Calculated properties

## otherwise unpassivated AlSb(110) surface, reaction AsH2C(CH3)3(g) + CH3* → AsHC(CH3)3* + CH4(g) (exchange with a surface group; the molecule's H atom bonds to the surface group's C atom, and the rest of the molecule stays on the surface) at a surface Al atom, H on an adjacent Sb, 1.61 nm² surface cell
RPBE//r2SCAN+rVV10 results
remark: not checked against measurements
adsorption energy before reaction (negative if bound): -0.32 eV
overall reaction energy, from separated reactants to separated products: -0.48 eV
reaction energy ΔE, separated reactants → adsorbed products (before desorption): -0.34 eV
product desorption energy: -0.14 eV

## α-germanium, substitutional cadmium atom (Cd_Ge), at the measured lattice, charge -1, spin 1/2, about Cs symmetry, nucleus: Ge with 3 Ge at 2.42 to 2.43 Å and 1 Cd at 2.58 Å, with the most spin
PBEsol on HSE06 geometries results
remark: probably depends on the cell's size; sensitive to the k-mesh
N↑ − N↓ in the atom's Voronoi cell: 0.122 electrons

## orthorhombic IrSi (iridium monosilicide) [Pnma], chlorine interstitial (Cl_i), minimum-energy position, for HCl decomposing to dissolved Cl and free H2
RPBE on rescaled r2SCAN geometries results
remark: not checked against measurements; the small cell strains the interstitial, raising its energy
E_sol (no ZPE): 5.84 eV
E_sol incl. r2SCAN ZPE: 5.85 eV

## MgO [Fm-3m], Zn migration by the interstitial mechanism, path: the lowest for long-range travel, charge 0
DFT-HSE06 results
remark: not checked against measurements
barrier height for migration: 0.86 eV
activation volume for migration (positive when the barrier increases with pressure): 3.5 Å3
dE_m/dε for in-plane biaxial strain, (001) plane (ε > 0 in tension, min. over orientations): -57 meV/%
rate of change of the diffusion barrier with equibiaxial tensile strain in the (001) plane, highest value over orientations: -33 meV/%
smallest signed change in migration barrier per unit tensile strain over all orientations, uniaxial stress along [110]: -102 meV/%
maximum strain derivative of the migration barrier over orientations, uniaxial stress along [110] (tensile strain positive): 48 meV/%

## theta-aluminum oxide, gallium-for-aluminum substitution neighboring a magnesium-for-aluminum substitution (Ga_Al–Mg_Al), charge +1, spin 1, on the Al site with 4 O at a mean 1.77 Å and the Al site with 6 O at a mean 1.93 Å, about C1 symmetry, nucleus: O with 3 Al at 1.77 to 1.87 Å, 2.63 Å from the atom with the most spin
r2SCAN on HSE06 geometries results
electric quadrupole interaction constant eQV_zz/h of O-17: 3.16 MHz
N↑ − N↓ in the atom's Voronoi cell: 0.075 electrons

## H3O⁺-mediated In–As bond hydrolysis in In(OH)2(H2O)–AsH2 (InAs cluster model) in aqueous solution, no extra explicit waters, [etchant] = 1 mol/L, by hydrolysis
DLPNO-CCSD(T)/CBS//B3LYP-D4 plus ωB97M-V/SMD solvation results
remark: this method missed its lab check; the metal has fewer neighbors than in many solids, so may react far more easily than its film; the metal may hold too few waters; with so few waters the barrier may be far off; ωB97M-V's barriers on metals are below measured ones
free energy of activation ΔG_act (25 °C, max. rise from reactants or any prior minimum): 130.1 kJ mol⁻¹
log10 of the per-bond transition state theory rate in s⁻¹ at 25 °C in 1 M etchant: -10.0

## interstitial O near the a-HfO2/a-InGa3Zn2O8 interface, 1.0 Å into the amorphous InGa3Zn2O8 from interface 2, bonded to 1 Hf + 1 In + 2 O at charge +2, bonded to 2 Hf + 1 In at charge -2, Fermi level at the VBM of amorphous InGa3Zn2O8, against O2 molecules
DFT-HSE06 results
remark: one site in one model; the defect moves or rebonds away from this site; not converged with the cell's size; not checked against measurements
formation energy, charge state -2: 4.88 eV

## bixbyite indium(III) oxide [Ia-3], magnesium-for-indium substitution neighboring a magnesium-for-indium substitution (Mg_In–Mg_In), charge -1, spin 1/2, on the In site with 6 O at a mean 2.18 Å and the In site with 6 O at a mean 2.19 Å, about C1 symmetry, nucleus: O with 3 In at 2.14 to 2.20 Å and 1 Mg at 2.18 Å, 2.8 Å from the atom with the most spin
PBEsol on HSE06 geometries results
remark: this charge is never the stable one
a_iso(¹⁷O): -1.50 MHz
electron–nuclear dipolar coupling constant T for ¹⁷O (A∥ = A_iso + 2T): -8.34 MHz
electric quadrupole interaction constant eQV_zz/h of O-17: 3.63 MHz
N↑ − N↓ in the atom's Voronoi cell: 0.051 electrons

## adsorbed molybdenum cluster of 6 atoms on clean monoclinic WO3(001), without surface reaction
DFT-PBEsol results
remark: the same calculation in r2SCAN+rVV10 missed its lab check; may include a change of the surface itself; an atom lies within the surface; the flat form isn't level
relative energy of the upright or heaped isomer with respect to the flat-lying isomer: -1.64 eV

## 2H-aluminum nitride, boron-for-aluminum substitution neighboring a boron-for-aluminum substitution (B_Al–B_Al), +1 charge state, S = 1/2, symmetry close to C1
DFT-HSE06 results
total spin population on the Al atoms: 0.01 electrons
total spin population on the B atoms: -0.01 electrons
total spin population on the N atoms: 0.99 electrons

## Ag substituting for N in free-standing single-layer h-BN
DFT-HSE06 results
remark: the electrons may not be bound; such values missed their lab check
charge-state transition level (0/-) referenced to the VBM: 5.19 eV
ε(0/-1) vs. vacuum: -1.38 eV

## Ir in place of one Al atom in the top plane of the Al-terminated Al3Ti(110) surface
RPBE on rescaled rev-vdW-DF2 geometries results
remark: the same calculation in rev-vdW-DF2 missed its lab check on pure metals
energy to replace one aluminum atom with iridium using the elemental solids as reservoirs: -0.25 eV
segregation energy relative to the equivalent site 5.4 Å below the surface (negative if this site is favored): 0.22 eV

## interstitial Cl in amorphous In-Ga-Zn oxide (In:Ga:Zn = 5:1:6), at a site where it rests at charge -1 as a chloride ion, with Cl bonded to Zn at 2.45 Å, Zn at 2.53 Å, In at 2.63 Å, In at 2.75 Å, Fermi level at the conduction band minimum, against ½Cl2
DD-PBE0 results
remark: a learned potential made the glass; not checked against measurements; one site in one model
formation energy of the defect in the -1 charge state: -0.41 eV

## a free-standing (001) film of 6 cation layers cut from polar orthorhombic (Pca21) HfO2, polar axis c, with 1 HF taken up on each face per 26 Å² cell, faces named by its polarization as cut
LDA on r2SCAN+rVV10 geometries results
remark: not checked against measurements; the film left that phase as it relaxed, and what it became depends on the search
surface excess energy per unit area relative to the parent crystal and gaseous HF at 0 K, averaged over both sides: 0.107 J m⁻²
excess energy over the bulk monoclinic (P21/c) polymorph and free HF molecules at 0 K: 77.7 meV per cation

## amorphous TiSi2O6, reaction Si-O + H2O → Si-OH + H-O of one molecule with one Si-O bond, at one 1.61 Å bond picked as typical, with the attacked Si bonded to 4 O, and the leaving O to 2 Si at an angle of 134° to the bond
PBE0-D3(BJ) on r2SCAN+rVV10 geometries results
remark: the same calculation in r2SCAN+rVV10 missed its lab check on reaction energies; a learned potential made the glass; other bonds change too; the search is unsure in glasses with a metal; the attacked bond doesn't fully break; counted from a lower form of the glass
reaction energy relative to the gas-phase molecule and the pristine glass (negative = exothermic): 0.46 eV

## cubic Au (gold) [Fm-3m], neutral monovacancy (V_Au)
RPBE on r2SCAN geometries results
remark: not checked against measurements
formation energy: 0.29 eV

## transition state for gas-phase ligand exchange between SiHCl2CH2CH3 and Zn(C2H5)2 to give SiCl2(CH2CH3)2 and ZnH(C2H5), singlet reaction channel
ωB97X-D3(BJ) results
interatomic distance R(Zn-H) of the incipient bond: 1.70 Å
Mayer's bond order for the nascent zinc-hydrogen bond: 0.43

## rutile TiO2 with 1 Ti replaced by Y and 1 interstitial lithium in a supercell of 16 formula units, most stable of the configurations tested, unstressed, P1 space group
DFT-PBEsol results
remark: not checked against measurements; the rutile cell can't hold a distortion that may lower it
min. optical phonon freq. at Γ (49 atoms/cell, no NAC): 60 1/cm
max. optical phonon freq. at Γ (49-atom cell, no NAC): 802 1/cm

## P diffusion along the coincidence interface of Ru(0001) with Ti-terminated TiN(111), matched at 16:13 surface cells, rotated by 13.9°, TiN strained by 0.3% and 0.3%
DFT-PBEsol results
remark: the same calculation in r2SCAN missed its lab check; an idealized interface
E(substitutional P) − E(most stable P state there): 0.00 eV
relative energy of the substitutional P–vacancy pair on Ru sites, referenced to the most stable P state there: 1.50 eV
energy penalty for P as an interstitial or interstitialcy relative to its most stable state there: 2.33 eV

## Al2O3 on the As-terminated In0.5Ga0.5As(001) surface, O atom (bonded to 3 Al at 1.84 to 1.89 Å; 2.5 Å from the defect's centre; 3.4 Å into the amorphous Al2O3 from the interface) at an O vacancy (charge 0; 1.0 Å into the amorphous Al2O3 from the interface) in a stack
PBEsol ΔSCF on HSE06 geometries results
remark: atoms' shifts narrowly missed their lab check; one small model of the interface; the alloy is an ordered stand-in; includes a wider rearrangement of the stack
O 1s chemical shift from the average binding energy in the bulk-like region of the amorphous Al2O3 in the absence of the defect: 0.26 eV
oxygen 1s chemical shift excluding final-state screening, referred to the average photoemission line inside the amorphous Al2O3 film without the defect: 0.61 eV
final-state contribution to the O 1s core-level shift relative to the mean line inside defect-free amorphous Al2O3: -0.35 eV

## InGaZnO4 (R3m) containing 1.4×10²¹ cm⁻³ of Ge_Zn defects (11.1% of Zn sites), Ga and Zn on separate crystal planes, periodically arranged neutral dopants, cell fixed to the undoped r2SCAN one, site point group m, spin-orbit interaction omitted
DFT-r2SCAN results
remark: not checked against measurements
height of the Fermi level above the conduction band bottom: 1.868 eV

## gaseous ZnMe(NHtBu), name: (tert-butylamido)(methyl)zinc
G0W0@ωB97X-D3(BJ)//ωB97X-D3(BJ) results
remark: not checked against measurements
binding energy of occupied level 20, counted from the highest, with levels of like energy grouped: 26.8 eV

## Mo vacancy near the interface of a-HfO2 on single-layer MoS2, 3.0 Å into the monolayer MoS2 from interface 1, at a site bonded to 6 S, Fermi level at the VBM of monolayer MoS2, against bcc Mo
HISS results
remark: one site in one model; includes a wider rearrangement of the stack; the carrier is trapped on other atoms nearby; not converged with the cell's size; a hybrid's energy for a metal is a doubtful reference; not checked against measurements
formation energy, charge state +3: 4.13 eV
formation energy, charge state +1: 5.71 eV
formation energy, charge state 0: 7.00 eV

## NH2 on the bare dimer-reconstructed (100) surface of diamond, (2×1) with symmetric dimers, adsorbed without dissociation, 0.99/nm²
rev-vdW-DF2//r2SCAN+rVV10 results
remark: the same calculation in r2SCAN+rVV10 missed its lab check
energy of adsorption, negative when adsorption is favorable: -3.56 eV